Calculated properties

Crystal & Case & Method & Remark & Result \\
\hline
Ge(110), with one H on each top Ge atom & etch step (*Ge)(*GeH)2Ge• + C2F6(g) → (*Ge)(*GeH)2GeF + CF3(CF2)(g) (the dangling bond taking F from C2F6), 1.36 nm² cell & transition-state theory on HSE06-D3(BJ)//r²SCAN+rVV10 with a ωB97M-V cluster correction & r2SCAN+rVV10 missed its lab check on barriers; semilocal DFT tends to lower or remove radicals' barriers & log₁₀ of the barrier-crossing rate (s⁻¹ per free site) from the gas phase at 25 °C and 1 Torr -24.4; log₁₀ of the barrier-crossing rate (s⁻¹ per free site) from the gas phase at 250 °C and 1 Torr -12.9; log₁₀ of the barrier-crossing rate (s⁻¹ per free site) from the gas phase at 600 °C and 1 Torr -6.6; log10 k (k in s⁻¹, reaction from the adsorbed state, 25 °C) -15.6; log10 k (k in s⁻¹, reaction from the adsorbed state, 250 °C) -3.3 \\
α-cristobalite SiO2(101) with 4.9 single silanols per nm² & reaction Co(CO)3(NO) → Co(CO)2(NO)* + CO (neutral ligand's displacement), 1.63 nm² cell & transition-state theory on HSE06-D3(BJ)//r²SCAN+rVV10 & not checked against measurements; its electronic state is in doubt & log10 r (r in s⁻¹ per free site), from the gas phase at 1 Torr and 100 °C -8.0; log10 r (r in s⁻¹ per free site), from the gas phase at 1 Torr and 200 °C -6.0; log10 r (r in s⁻¹ per free site), from the gas phase at 1 Torr and 300 °C -4.6; log10 r (r in s⁻¹ per free site), from the gas phase at 1 Torr and 400 °C -3.6; log10 of the surface reaction rate constant in s⁻¹, starting from the adsorbed state, at 100 °C -2.1; log10 of the surface reaction rate constant in s⁻¹, starting from the adsorbed state, at 200 °C 1.2 \\
H/Si0.5Ge0.5(100)-(2×1) at a coverage of one H on each dimer atom & etch step (*Ge)(*Si)GeF2 + HF(g) → (*Ge)GeF3 + *SiH (HF breaking the Ge-Si back bond; once the site has reacted with 1 HF), Ge site (starting bonds F 1.75, F 1.77, Si 2.39, Ge 2.43 Å) whose 2.39 Å bond is broken, cell area 1.22 nm² & transition-state theory on HSE06-D3(BJ)//r²SCAN+rVV10 with a CCSD(T) cluster correction & r2SCAN+rVV10 missed its lab check on barriers; one random arrangement of the alloy & log₁₀ of the barrier-crossing rate (s⁻¹ per free site) from the gas phase at 25 °C and 1 Torr -28.9; log₁₀ of the barrier-crossing rate (s⁻¹ per free site) from the gas phase at 250 °C and 1 Torr -15.2; log₁₀ of the barrier-crossing rate (s⁻¹ per free site) from the gas phase at 600 °C and 1 Torr -7.8; log10 k (k in s⁻¹, reaction from the adsorbed state, 25 °C) -24.5; log10 k (k in s⁻¹, reaction from the adsorbed state, 250 °C) -8.7; log10 k (k in s⁻¹, reaction from the adsorbed state, 600 °C) -0.3 \\
MgF2 (110) & ligand transfer F* + HCOOH → HCOO* + HF, which hands HCOO to a top Mg atom (originally bonded to 5 F), surface area of 1.58 nm² per cell & transition-state theory on ωB97M-V//r²SCAN+rVV10 & r2SCAN+rVV10 missed its lab check on barriers; a lower path may exist & log10 r (r in s⁻¹ per free site) from the gas phase at 1 Torr, 350 °C 3.0; log10 of the surface reaction rate constant in s⁻¹ at 150 °C, from the adsorbed state -1.1; log10 of the surface reaction rate constant in s⁻¹ at 250 °C, from the adsorbed state 1.5; log10 of the surface reaction rate constant in s⁻¹ at 350 °C, from the adsorbed state 3.3 \\